DFT results

Ag₂CuSn (P2₁/m, #11), (010) slab, 4.6 Å thin film
functional: DFT (r2SCAN)
remark: doubtful: it includes the strain energy of another functional's geometry
surface energy: 0.74 J/m2

ordered NiZnSb₀.₅As₀.₅ (P4mm, #99)
functional: DFT (LDA)
density of states within about 0.4 eV of the Fermi level: 0.401 states/eV per atom

ZnSiSb₂ (R3m, #160)
functional: DFT (PBE)
density of states within about 0.4 eV of the Fermi level: 0.222 states/eV per atom

cubic barium tin oxide, neutral Liᵢ, 35-atom host supercell, chemical potentials taken from the elemental phases
functional: DFT (PBEsol)
formation energy: 0.27 eV